Simulation summary

crystal & space group & functional & correction by diffusion Monte Carlo to the cohesive energy [eV per atom] \\
\hline
alpha-TeO2 & P41212 & diffusion Monte Carlo on cohesion (with LDA's fixed nodes, against r2SCAN+rVV10) & -0.34 \\